First-principles data

formula & system & functional & remark & result \\
\hline
GaAs & nearest-neighbor N$_{As}$–V$_{Ga}$ pair, charge -1, spin 1, about Cs symmetry, nucleus: Ga with 4 As at 2.44 to 2.47 Å, 2.44 Å from the atom with the most spin, mean of 2 alike & HSE06 hybrid DFT & the isotropic part lacks core polarization & ⁶⁹Ga isotropic hyperfine coupling -24.3 MHz; axial hyperfine coupling constant b of ⁶⁹Ga (with A∥ = a + 2b) 1.85 MHz \\
amorphous mixed oxide of indium, gallium and zinc in the atomic proportions 5:1:6 & O atom (bonded to 1 In, 1 Ga and 1 Zn; 3.62 Å from the defect) at interstitial H (charge -1; as a hydroxyl; nearest metals Zn at 2.3 Å, In at 2.6 Å, In at 2.8 Å, Zn at 2.9 Å and In at 2.9 Å) & LAK on r²SCAN geometries & such values missed their lab check; a learned potential made the glass; it may ionize in a larger cell; metals trap two of the electrons, and in HSE06 such forms are almost never as stable as charge +1 & nuclear quadrupole coupling constant C_Q of ¹⁷O 4.71 MHz \\